| formula | symmetry | system | functional | QS(Au) [mm/s] | zz component of the Au electric-field-gradient tensor in its principal axis system [×10²¹ V/m²] | η of the EFG at Au |
|---|---|---|---|---|---|---|
| orthorhombic yttrium gold germanide Y₃Au₄Ge₄ | Immm | 197Au Mössbauer spectrum | DFT-r2SCAN | -1.04 | -8.77 | 0.87 |